{"formula": "FeRh(100) contact to MgRh2O4(100)", "xc": "r2SCAN+rVV10 with HSE06 band edges", "remark": "this method failed a lab check: a barrier's change between two metals on one substrate", "Schottky barrier height for electrons [eV]": 1.92, "Schottky barrier height for holes [eV]": 1.20}